Computed values

| formula | space group | case | theory | remark | result |
|---|---|---|---|---|---|
| one Ta atom on a substrate-free 1H-MoSe2 single layer with an isolated Se vacancy in the upper atomic plane of Se | - | initial adsorption site, atom arriving from below | r2SCAN+rVV10 | - | Bader charge of Ta 0.77 e; m_Hirshfeld(Ta) 3.15 μ_B; total spin moment M_tot 3 μ_B; minimum Ta–Se distance 2.59 angstrom |
| 2×1-reconstructed (100) face of silicon with each row consisting of identically oriented NH2–Si–Si–H dimers | - | band of the wag of NH2 bonded to Si (mixed with the Si-N stretch of NH2 bonded to Si; 3 modes per cell) at the reacting site before the step N-H* + SiMe3(NMe2) → N-SiMe3* + HNMe2, 1.2 nm² per periodic cell | r2SCAN+rVV10 | less sure, as it couples to atoms that were held | contrib. of named motion to band 65 % |
| B2H6(ads) on bare α-phase Al2O3(0001) | - | undissociated, 0.73 molecules/nm² | HSE06-D3//r2SCAN+rVV10 | not checked against measurements | E_slab+ads − E_slab − E_ads,free -0.72 eV |
| Rh(111) with 1.0 Br per nm² on its terrace | - | etch step *RhBr2 + *Br → RhBr3(g) (the Rh is an adatom, and takes Br from the terrace), 0.99 nm² cell | transition-state theory on RPBE//r2SCAN+rVV10 | not checked against measurements; a higher saddle may lie on the way; its electronic state is in doubt; r2SCAN+rVV10's magnetism here may be an artefact; the products lie above the transition state | log10(k/s⁻¹) for barrier crossing at 25 °C 7.6; log10(k/s⁻¹) for barrier crossing at 250 °C 9.8; log10(k/s⁻¹) for barrier crossing at 600 °C 11.0 |
| Sn in place of Ga with additional F near the interface of amorphous SiO2 atop amorphous InGaZnO4 in model 2 | - | 2.5 Å into the a-InGaZnO4 from interface 1 | r2SCAN | one site in one model; includes a wider rearrangement of the stack; not checked against measurements | energy required to remove the F atom to a free neutral atom at fixed defect charge +1 -0.51 eV; binding energy Eb referenced to an isolated F atom, positive for a bound state, for the Fermi level at the valence band maximum of amorphous InGaZnO4 2.16 eV; energy gain on capture of a free F atom (positive if bound), Fermi level at the centre of the a-InGaZnO4 gap 2.91 eV; detachment energy of fluorine as a free atom when the Fermi level lies at the conduction band edge of amorphous InGaZnO4 3.67 eV |
| Ga1 In1 O4 Zn1 | R3m | Cr substitutional on Zn | r2SCAN | - | number of unpaired electrons (q = +4) 0.0; number of unpaired electrons (q = +3) 1; number of unpaired electrons (q = +2) 2; number of unpaired electrons (q = +1) 3; local magnetic moment on the Cr atom in charge state +3, within its PAW sphere 0.99 μ_B; local magnetic moment on the Cr atom in charge state +2, within its PAW sphere 1.83 μ_B |
| the gas-phase reaction PtCl2(PMe3)2 → PtCl(PMe3)2 + Cl | - | - | a collision-limit estimate on r2SCAN-D4//PBE0-D3(BJ) | not checked against measurements | upper limit of log10 k∞ (k∞ in s⁻¹) at 200 °C -24.2; upper limit of log10 k∞ (k∞ in s⁻¹) at 300 °C -17.0; upper limit of log10 k∞ (k∞ in s⁻¹) at 400 °C -11.8 |
| layered hexagonal (held flat) GaN with B on 16.7% of the cation sites | - | clamped to the wurtzite phase's (0001) plane at -3% biaxial strain, one quasi-random Ga40B8N48 cell | r2SCAN | not checked against measurements | film energy relative to the wurtzite-type film 425.7 meV per formula unit |
| 4H-SiC | - | P substitutional on Si neighboring N in an interstitial position, 4H polytype, charge +1, spin 1/2, on the quasi-cubic site of Si, about C1 symmetry, nucleus: P with 4 C at 1.73 to 1.82 Å, part of the defect, 1.73 Å from the atom with the most spin | DD-PBE0 on HSE06 geometries | the isotropic part lacks core polarization | A_iso(³¹P) -69.2 MHz; ³¹P dipolar HFC A_dip (A∥ = A_iso + 2A_dip) -3.15 MHz |
| HfO2(-111) (monoclinic, clean surface) | - | ordered monolayer of the amine C12H27N (R-NH2 → RNH2*, R = dodecyl), 1-molecule cell, 2.29 molecules/nm² | rev-vdW-DF2 | not checked against measurements | ΔE_rxn per molecule (vs uncoated surface + gas, negative if favourable) -2.33 eV; monolayer formation energy per unit area from the uncoated surface and the gas (negative if favourable) -5.3 eV/nm² |
| gaseous P(CF3)⁺ | - | rearranged, cation of: (trifluoromethyl)phosphorus | ωB97M-V//ωB97X-D3(BJ) | - | spin multiplicity of the ground state 2 |
| monoclinic HfO2 (P21/c) alloyed with Ba and Nb at 3.12% and 6.25% of the metal sites, respectively | - | fully relaxed Hf29Nb2BaO64 supercell, one special quasi-random structure | r2SCAN+rVV10 | - | CN_eff(Nb) 6.6; average bond length of Nb 2.046 angstrom; CN_eff(Hf) 6.7; average bond length of Hf 2.127 angstrom; CN_eff(Ba) 6.7; average bond length of Ba 2.470 angstrom |